First-principles data

Formula; Theory; Remark; Shortest bond from adsorbate Rh to surface Rh [Å]; Shortest bond from adsorbate C to surface Rh [Å]; Shortest bond from adsorbate H to surface Rh [Å]; Longest C-C bond length within the adsorbate [Å]; Longest Rh-C bond length within the adsorbate [Å]; C-H bond length within the adsorbate [Å]
Rh(cyclo[CCH2CH2CHCHCH2CH2CH])(EtCp) adsorbed on Rh(100); rev-vdW-DF2; "an adsorbate's ring lies on the surface, and has nearly left its metal; some starts fell apart, so it may be short-lived"; 2.64; 2.03; 1.97; 1.55; 2.49; 1.14